trigonal Au2Mg3Zn (P-3m1), (11-20) face by r²SCAN => surface energy 0.87 J/m²
triclinic Al4W11 (P-1), (111) face by r²SCAN => surface energy 3.10 J/m²
C4P2F12 (P21/c), (111) surface by r2SCAN+rVV10 => surface energy 0.11 J/m²
rhombohedral CuInO3 (R3m), (01-12) face by r²SCAN => surface energy 0.64 J/m²
monoclinic Bi3InO16Ta4 (P2), (211) face by r²SCAN (remark: perhaps lowered by a distortion) => surface energy 0.86 J/m²
hexagonal AlFeMn (P63/mmc), (10-10) face by r²SCAN (remark: perhaps lowered by a distortion) => surface energy 2.28 J/m²
hexagonal AuInO2 (P63/mmc), (11-20) face by r²SCAN => surface energy 1.03 J/m²
triclinic Mo2Nb3Ti4 (P-1), (-211) face by r²SCAN => surface energy 2.20 J/m²
triclinic Bi8Lu7O32Ru (P1), (11-1) face by r²SCAN => surface energy 0.84 J/m²
orthorhombic Cu5InY12 (Immm), (101) face by r²SCAN => surface energy 1.15 J/m²
trigonal Mg2Sc3Tc (P-3m1), (0001) face by r2SCAN+rVV10 => surface energy 1.25 J/m²
cubic Eu3InO (Pm-3m), (211) face by r2SCAN+rVV10 => surface energy 0.96 J/m²
KNaBi2Ti4O12 (R3), (01-12) surface by r²SCAN => surface energy 0.87 J/m²
orthorhombic Au4K3 (Cmcm), (130) face by r²SCAN => surface energy 0.37 J/m²
orthorhombic CGeTi3 (Cmcm), (130) face by r²SCAN => surface energy 1.90 J/m²
orthorhombic NS3Tb3 (Pnma), (001) face by r2SCAN+D4 => surface energy 0.68 J/m²
monoclinic Li3O6SbZn2 (C2/m), (11-1) face by r²SCAN => surface energy 0.90 J/m²
triclinic As12Be8GeP4Sn7 (P1), (12-1) face by r²SCAN => surface energy 0.91 J/m²
orthorhombic AlPrRh (Pnma), (210) face by r²SCAN => surface energy 1.19 J/m²
hexagonal Al2Fe3Ga (P63/mmc), (11-22) face by r²SCAN => surface energy 1.68 J/m²
monoclinic PuSb3 (C2/m), (110) face by r²SCAN => surface energy 0.33 J/m²
triclinic Bi7O24PrTi6 (P1), (1-14) face by r²SCAN => surface energy 0.97 J/m²
triclinic InO6Y3 (P1), (100) face by r²SCAN (remark: may be polar) => surface energy 1.53 J/m²
orthorhombic CaGa2O4 (Pna21), (110) face by r²SCAN (remark: may be polar) => surface energy 1.31 J/m²